Computed values

compound; theory; high-frequency dielectric constant ε∞; index of refraction (n); linear birefringence; reflectance R (hν < Eg); optical polarizability [Å³ per formula unit]
elpasolite (NH₄)₂NaCrF₆; hybrid DFT (HSE06); 2.12; 1.46; 0.000; 0.034; 9.87